First-principles data

When C14H12N2Se4 (P-1, No. 2) is calculated with HSE06+D3(BJ), the D(E) averaged from about 0.4 eV below to about 0.4 eV above EF is 0.064 states/eV per atom.
We ran N12-SX on Ag7Cd (Fm-3m) and found that its theoretical band gap is 0.0 eV.
When LaFe2Ge (P63/mmc) is calculated with DFT-LDA (remark: doubtful: it includes the strain energy of another functional's geometry), the formation energy from the elements is -0.2 eV per atom.
We ran r²SCAN on Mg6Pd8SbAs (P2/m) (+0.5% biaxial strain in the (001) plane) and found that its mean atomic volume is 16 A^3/atom.
When AlGaSSe2 (Pmm2) is calculated with HSE, the lattice parameter along the a axis is 6.994 Å, the cell length b is 6.994 Å, the lattice constant c is 11.28 Å, the calculated density is 3.450 g cm⁻³ and the ⟨dNN⟩ is 2.296 Å.
When xenon difluoride (XeF2) (Fm-3m, No. 225) is calculated with HSE03, the theoretical band gap is 0.0 eV.
We ran DFT-LDA on selenium (Se) (P21, No. 4) (remark: doubtful) and found that its electron effective mass is 0.18 mₑ.
When BaCa2FGaO4 (I4/mcm, No. 140) is calculated with HSE, the theoretical band gap is 5.9 eV.
When HfO3Zn (R-3c, No. 167) is calculated with HSE, the calculated density is 8.262 g cm⁻³, the ⟨dNN⟩ is 1.959 Å, the lattice parameter along the a axis is 5.313 Å, the lattice constant c is 14.40 Å and the avg. NN distance at the Hf site (6 neighbors) is 2.079 Å.
We ran rVV10 on CH3N3O2Se (P-1, No. 2) (pressure: 8 GPa) and found that its softest optical mode frequency at q = 0 (negative if unstable) is 58.00 cm-1.
We ran r²SCAN on CoFeMnNi5 (P4/mmm, No. 123) and found that its magnetic moment per atom is 1.4 μ_B/atom.
When CrHf4N4V (Cm, No. 8) is calculated with HSE, the D(E) averaged from about 0.2 eV below to about 0.2 eV above EF is 0.217 states/eV per atom.